Computed values

We ran CCSD(T)//ωB97X-D3(BJ) on the gas-phase dissociative electron attachment e⁻ + SnCl2I2 → SnCl2I + I⁻ (remark: not checked against measurements) and found that its thermodynamic threshold (T = 0 K) is -0.58 eV. When the gas-phase dissociative ionization e⁻ + InCl2(NHtBu) → InCl2 + NHtBu⁺ (rearranged) + 2 e⁻ is calculated with ωB97M-V//ωB97X-D3(BJ) (remark: not checked against measurements), the thermodynamic threshold (T = 0 K) is 7.66 eV. We ran PBE0-D3(BJ)//ωB97X-D3(BJ) on the gas-phase dissociative ionization e⁻ + HfCl3(OtBu) → HfCl3 + OtBu⁺ (rearranged) + 2 e⁻ (remark: not checked against measurements) and found that its thermodynamic threshold (T = 0 K) is 11.28 eV. We ran ωB97M-V//ωB97X-D3(BJ) on the gas-phase dissociative electron attachment e⁻ + SiH2F(NsBu2) → SiHF(NsBu2)⁻ + H (remark: not checked against measurements) and found that its thermodynamic threshold (T = 0 K) is 2.51 eV. When the gas-phase dissociative electron attachment e⁻ + NiH(dmap) → NiH + dmap⁻ (dmap: 1-dimethylamino-2-propoxo) is calculated with PBE0-D3(BJ)//ωB97X-D3(BJ) (remark: not checked against measurements), the thermodynamic threshold (T = 0 K) is 1.92 eV. When the gas-phase dissociative electron attachment e⁻ + SiFCl2I → SiCl2I⁻ + F is calculated with B2GP-PLYP-D3(BJ)//ωB97X-D3(BJ) (remark: not checked against measurements), the thermodynamic threshold (T = 0 K) is 3.38 eV. When H⁻ production by DEA to gas-phase NiHI with NiI as the neutral fragment is calculated with ωB97M-V//ωB97X-D3(BJ) (remark: not checked against measurements), the thermodynamic threshold (T = 0 K) is 1.36 eV. We ran PBE0-D3(BJ)//ωB97X-D3(BJ) on BiF₄⁻ formation by electron attachment to gas-phase BiF₅ with loss of a neutral fluorine atom (remark: not checked against measurements) and found that its thermodynamic threshold (T = 0 K) is -2.82 eV. When the gas-phase dissociative ionization e⁻ + AgCl(NH3) → Ag(NH3)⁺ + Cl + 2 e⁻ is calculated with ωB97M-V//ωB97X-D3(BJ) (remark: not checked against measurements), the thermodynamic threshold (T = 0 K) is 9.94 eV. When MnI⁻ formation by electron attachment to gas-phase MnI₂ with loss of a neutral iodine atom is calculated with PBE0-D3(BJ)//ωB97X-D3(BJ) (remark: not checked against measurements), the thermodynamic threshold (T = 0 K) is 1.88 eV. We ran r²SCAN-D4//ωB97X-D3(BJ) on Br⁻ production by DEA to gas-phase NClBr with NCl as the neutral fragment (remark: not checked against measurements) and found that its thermodynamic threshold (T = 0 K) is -1.81 eV. When LaF(g) + e⁻ → La(g) + F⁻(g) is calculated with ωB97M-V//ωB97X-D3(BJ) (remark: not checked against measurements; includes a large, rough spin-orbit shift; spin-contaminated; an atom's spin-orbit lowering may be too small), the thermodynamic threshold (T = 0 K) is 3.33 eV. When the gas-phase dissociative ionization e⁻ + B(allyl)Cl2 → B(allyl)Cl⁺ + Cl + 2 e⁻ is calculated with CCSD(T)//ωB97X-D3(BJ) (remark: not checked against measurements), the thermodynamic threshold (T = 0 K) is 11.83 eV. When Cl⁻ production by DEA to gas-phase HfClBr₃ with HfBr₃ as the neutral fragment is calculated with CCSD(T)//ωB97X-D3(BJ) (remark: not checked against measurements), the thermodynamic threshold (T = 0 K) is 1.67 eV. We ran r²SCAN-D4//ωB97X-D3(BJ) on CClBr₂⁻ formation by electron attachment to gas-phase CClBr₃ with loss of a neutral bromine atom (remark: not checked against measurements) and found that its thermodynamic threshold (T = 0 K) is -0.06 eV. When the gas-phase dissociative electron attachment e⁻ + MgCl → Mg + Cl⁻ is calculated with B2GP-PLYP-D3(BJ)//ωB97X-D3(BJ) (remark: not checked against measurements), the thermodynamic threshold (T = 0 K) is -0.27 eV.